Calculated properties

B₂PSb(11-20) surface in P3m1, 5.2 Å slab by GGA-PBE -> surface energy 0.96 J/m²